DFT results

amorphous Ga-Zn oxide (Ga:Zn = 1:1), O atom (of those within 4 Å) whose 1s level changes most at interstitial H (charge -1); HSE06 on r2SCAN geometries (remark: such values missed their lab check; a learned potential made the glass; some sites aren't minima in HSE06; some sites include a lasting rearrangement of the glass; most sites probably have a lower form); size of the quadrupole coupling C_Q of ¹⁷O (mean over the 8 sites where it's bonded to 1 Ga and 2 Zn): 4.40 MHz; size of the quadrupole coupling C_Q of ¹⁷O (mean over the 6 sites where it's bonded to 1 Ga and 3 Zn): 3.43 MHz
a-InGaZnO (In:Ga:Zn = 3:2:1), O atom (of those within 4 Å) whose 1s level changes most at an O vacancy (charge +2); HSE06 on r2SCAN geometries (remark: such values missed their lab check; a learned potential made the glass; some sites aren't minima in HSE06; some sites include a lasting rearrangement of the glass); size of the quadrupole coupling C_Q of ¹⁷O (mean over the 3 sites where it's bonded to 3 In): 5.02 MHz; size of the quadrupole coupling C_Q of ¹⁷O (mean over the 4 sites where it's bonded to 3 In and 1 Ga): 2.86 MHz; size of the quadrupole coupling C_Q of ¹⁷O (mean over the 3 sites where it's bonded to 4 In): 3.31 MHz; size of the quadrupole coupling C_Q of ¹⁷O (mean over the 3 sites where it's bonded to 1 In and 2 Ga): 6.35 MHz; size of the quadrupole coupling C_Q of ¹⁷O (mean over the 5 sites where it's bonded to 1 In, 1 Ga and 1 Zn): 4.90 MHz; size of the quadrupole coupling C_Q of ¹⁷O (mean over the 3 sites where it's bonded to 1 In, 1 Ga and 2 Zn): 3.48 MHz
amorphous In-Ga-Zn oxide (In:Ga:Zn = 5:1:3), hydroxyl's O at interstitial H (charge +1); r²SCAN (remark: such values missed their lab check; a learned potential made the glass; some sites aren't minima in HSE06; some sites include a lasting rearrangement of the glass); size of the quadrupole coupling C_Q of ¹⁷O (mean over 25 sites): 4.91 MHz; size of the quadrupole coupling C_Q of ¹⁷O (lowest of 25 sites): 3.52 MHz; size of the quadrupole coupling C_Q of ¹⁷O (highest of 25 sites): 7.13 MHz; scatter (1σ) of the size of the quadrupole coupling C_Q of ¹⁷O (over 25 sites): 1.04 MHz; size of the quadrupole coupling C_Q of ¹⁷O (mean over the 8 sites where it's bonded to 2 In and 1 Zn): 5.22 MHz; size of the quadrupole coupling C_Q of ¹⁷O (mean over the 7 sites where it's bonded to 3 In): 4.66 MHz
amorphous In-Ga-Zn oxide (In:Ga:Zn = 2:2:1), hydroxyl's O at interstitial H (charge +1); LAK on r2SCAN geometries (remark: such values missed their lab check; a learned potential made the glass; some sites include a lasting rearrangement of the glass); size of the quadrupole coupling C_Q of ¹⁷O (mean over the 4 sites where it's bonded to 3 In): 4.54 MHz
a-InGaZnO (In:Ga:Zn = 2:1:3), hydroxyl's O at interstitial H (charge -1; with two electrons trapped on metals); LAK on r2SCAN geometries (remark: such values missed their lab check; a learned potential made the glass; most sites may ionize in a larger cell; some sites aren't minima in HSE06; most sites include a lasting rearrangement of the glass; most sites are probably less stable than at charge +1); size of the quadrupole coupling C_Q of ¹⁷O (mean over the 4 sites where it's bonded to 3 Zn): 4.73 MHz
Ga-Zn-O in the amorphous phase (Ga:Zn at. ratio 5:1), hydroxyl's O at interstitial H (charge -1; with two electrons trapped on metals); LAK on r2SCAN geometries (remark: such values missed their lab check; a learned potential made the glass; some sites may ionize in a larger cell; some sites aren't minima in HSE06; most sites include a lasting rearrangement of the glass); size of the quadrupole coupling C_Q of ¹⁷O (mean over 36 sites): 6.39 MHz; size of the quadrupole coupling C_Q of ¹⁷O (lowest of 36 sites): 3.53 MHz; size of the quadrupole coupling C_Q of ¹⁷O (highest of 36 sites): 7.76 MHz; scatter (1σ) of the size of the quadrupole coupling C_Q of ¹⁷O (over 36 sites): 1.09 MHz; size of the quadrupole coupling C_Q of ¹⁷O (mean over the 20 sites where it's bonded to 2 Ga): 6.64 MHz; size of the quadrupole coupling C_Q of ¹⁷O (mean over the 6 sites where it's bonded to 2 Ga and 1 Zn): 5.02 MHz
In-Ga-O in the amorphous phase (In:Ga at. ratio 3:1), O atom (of those within 4 Å) whose 1s level changes most at an O vacancy (charge +2); r²SCAN (remark: such values missed their lab check; a learned potential made the glass; some sites aren't minima in HSE06; some sites include a lasting rearrangement of the glass); size of the quadrupole coupling C_Q of ¹⁷O (mean over 35 sites): 3.69 MHz; size of the quadrupole coupling C_Q of ¹⁷O (lowest of 35 sites): 1.12 MHz; size of the quadrupole coupling C_Q of ¹⁷O (highest of 35 sites): 6.10 MHz; scatter (1σ) of the size of the quadrupole coupling C_Q of ¹⁷O (over 35 sites): 1.34 MHz; size of the quadrupole coupling C_Q of ¹⁷O (mean over the 7 sites where it's bonded to 2 In and 1 Ga): 4.71 MHz; size of the quadrupole coupling C_Q of ¹⁷O (mean over the 6 sites where it's bonded to 2 In and 2 Ga): 3.28 MHz
amorphous Ga-Zn oxide (Ga:Zn = 1:5), hydroxyl's O at interstitial H (charge +1); LAK on r2SCAN geometries (remark: such values missed their lab check; a learned potential made the glass; some sites include a lasting rearrangement of the glass); size of the quadrupole coupling C_Q of ¹⁷O (mean over 28 sites): 5.67 MHz; size of the quadrupole coupling C_Q of ¹⁷O (lowest of 28 sites): 4.05 MHz; size of the quadrupole coupling C_Q of ¹⁷O (highest of 28 sites): 7.03 MHz; scatter (1σ) of the size of the quadrupole coupling C_Q of ¹⁷O (over 28 sites): 1.00 MHz; size of the quadrupole coupling C_Q of ¹⁷O (mean over the 5 sites where it's bonded to 1 Ga and 2 Zn): 5.54 MHz; size of the quadrupole coupling C_Q of ¹⁷O (mean over the 19 sites where it's bonded to 3 Zn): 5.64 MHz
amorphous InGaZnO4, hydroxyl's O at interstitial H (charge +1); LAK on r2SCAN geometries (remark: such values missed their lab check; a learned potential made the glass; some sites aren't minima in HSE06; some sites include a lasting rearrangement of the glass); size of the quadrupole coupling C_Q of ¹⁷O (mean over the 4 sites where it's bonded to 2 In): 6.67 MHz; size of the quadrupole coupling C_Q of ¹⁷O (mean over the 7 sites where it's bonded to 2 In and 1 Ga): 5.66 MHz; size of the quadrupole coupling C_Q of ¹⁷O (mean over the 9 sites where it's bonded to 1 In and 1 Ga): 5.72 MHz
a-InGaZnO (In:Ga:Zn = 4:2:3), hydroxyl's O at interstitial H (charge -1; with two electrons trapped on metals); LAK on r2SCAN geometries (remark: such values missed their lab check; a learned potential made the glass; most sites may ionize in a larger cell; some sites include a lasting rearrangement of the glass; most sites are probably less stable than at charge +1); size of the quadrupole coupling C_Q of ¹⁷O (mean over 24 sites): 5.52 MHz; size of the quadrupole coupling C_Q of ¹⁷O (lowest of 24 sites): 2.81 MHz; size of the quadrupole coupling C_Q of ¹⁷O (highest of 24 sites): 6.89 MHz; scatter (1σ) of the size of the quadrupole coupling C_Q of ¹⁷O (over 24 sites): 0.99 MHz
amorphous In-Ga-Zn oxide (In:Ga:Zn = 10:1:1), hydroxyl's O at interstitial H (charge +1); HSE06 on r2SCAN geometries (remark: such values missed their lab check; a learned potential made the glass; some sites aren't minima in HSE06; some sites include a lasting rearrangement of the glass); size of the quadrupole coupling C_Q of ¹⁷O (mean over 28 sites): 5.51 MHz; size of the quadrupole coupling C_Q of ¹⁷O (lowest of 28 sites): 3.38 MHz; size of the quadrupole coupling C_Q of ¹⁷O (highest of 28 sites): 7.50 MHz; scatter (1σ) of the size of the quadrupole coupling C_Q of ¹⁷O (over 28 sites): 1.08 MHz; size of the quadrupole coupling C_Q of ¹⁷O (mean over the 6 sites where it's bonded to 2 In): 6.37 MHz; size of the quadrupole coupling C_Q of ¹⁷O (mean over the 7 sites where it's bonded to 2 In and 1 Zn): 5.42 MHz